Simulation summary

clean (0001) surface of ruthenium, surface Ru atom (bonded to 9 Ru, and to Si of the adsorbate; level with the adsorbate-free surface's top heavy atom; one of 2 alike) beside reacted SiH2 (split into SiH (on Ru) and H (on Ru)), surface coverage 0.99 nm⁻² by RPBE ΔSCF on r2SCAN+rVV10 geometries (remark: its lab check passed, but had no case like this; other products may be lower) -> Ru 3d5/2 core-level binding energy (CLBE, Fermi-level reference, aligned to one measured peak) 279.60 eV, Ru 3d5/2 binding energy shift relative to the substrate peak -0.39 eV
pristine RuAl (110) facet, surface Ru atom (bonded to 6 Al and 4 Ru, and to C of the adsorbate; level with the adsorbate-free surface's top heavy atom) beside reacted hexafluorobutadiene (split into 3 × F (on Al and Ru) and C4F3 (on Al and Ru)), surface coverage 1.00 nm⁻² by r2SCAN ΔSCF on r2SCAN+rVV10 geometries (remark: its lab check passed, but had no case like this; its calibration, in a metal, may not carry over; other products may be lower) -> Ru 3d5/2 core-level binding energy (CLBE, Fermi-level reference, aligned to one measured peak) 279.20 eV